First-principles data

compound, symmetry, theory, remark, energy of mixing from TaW2B4 and TaW2Ga4 in the Immm structure [meV/atom]
Ta₂W₄Ga₇B, C2, r2SCAN, doubtful: the cell and its end members may not have kept one structure, 196.1